Simulation summary

We ran RPBE//rev-vdW-DF2 on Rh(EtCp)(cod) adsorbed on Rh(111) precovered with 5.7 NH per nm² (1.57 nm² cell, cod: 1,5-cyclooctadiene) (remark: the same calculation in rev-vdW-DF2 missed its lab check on clean surfaces; it binds differently on the clean surface) and found that its ΔΔE_ads vs. clean surface (positive = weaker binding) is 0.09 eV.

We ran r²SCAN+rVV10//rev-vdW-DF2 on OH adsorbed on Mo(110) precovered with 1.1 PhMe per nm² (1.75 nm² cell) (remark: the same calculation in rev-vdW-DF2 missed its lab check on clean surfaces; the clean surface's cell may differ in width) and found that its ΔΔE_ads vs. clean surface (positive = weaker binding) is 0.06 eV.

We ran rev-vdW-DF2 on CH2OH adsorbed on Ru(10-15) precovered with 0.6 cymene per nm² (1.69 nm² cell, cymene: p-cymene) (remark: this method missed its lab check on clean surfaces; the search may have missed a lower arrangement of the layer; the clean surface's cell may differ in width) and found that its ΔΔE_ads vs. clean surface (positive = weaker binding) is 0.00 eV.